Computed values

compound	case	method	remark	initial-state C 1s core-level shift ΔE<sub>B</sub> with respect to the perfect crystal for the atom at 1.1 Å from the defect centre [eV]	initial-state C 1s core-level shift ΔE<sub>B</sub> with respect to the perfect crystal for the atom at 1.5 Å from the defect centre [eV]	initial-state C 1s core-level binding-energy shift relative to the perfect crystal, averaged over 2 atoms 2.3 Å from the defect center [eV]	initial-state Si 2p core-level binding-energy shift relative to the perfect crystal, averaged over 3 atoms 2.6 Å from the defect center [eV]	C 1s binding energy shift from the defect-free crystal in the initial-state approximation, for one atom 2.6 Å from the defect centre (lower value of 2 site types at this distance) [eV]	initial-state C 1s core-level binding energy shift relative to the pristine crystal for an atom 2.6 Å from the defect center (higher value of 2 inequivalent site types at that distance) [eV]
4H-silicon carbide	carbon–magnesium defect pair (CSi–MgSi), 4H host, defect of charge -2 at the Si site having 4 C atoms between 1.88 and 1.89 Å away	DFT-r2SCAN	such values missed their lab check	-1.27	2.65	0.04	-0.92	-2.03	-1.92